According to r²SCAN, the (10-1) surface plane of Cu3Ir8Li4Sb4Sc3Sn6Zr7 [P2] has an E_vac − E_VBM of 3.7 eV. According to r2SCAN+rVV10, the (001) surface plane of NbO5V [P21/m] has an E_vac − E_VBM of 9.0 eV. According to r2SCAN+rVV10, the (10-14) surface plane of ordered Sr0.5Ca0.5Te [R-3m] has an E_vac − E_VBM of 4.8 eV. At the r²SCAN level, the (010) surface plane of AlBMgO4 [Pnma] shows an E_vac − E_VBM of 5.1 eV. At the r2SCAN+rVV10 level, the (001) surface plane of LaS6Sb3 [P21/m] shows an E_vac − E_VBM of 6.2 eV. According to r²SCAN, the (100) surface plane of S2Zn [Pa-3] has an E_vac − E_VBM of 5.4 eV. According to r²SCAN, the (10-10) surface plane of AuGaO2 [P63/mmc] has an E_vac − E_VBM of 5.1 eV. At the r2SCAN+rVV10 level, the (0001) surface plane of MoSeTe [P-3m1] shows an E_vac − E_VBM of 5.7 eV.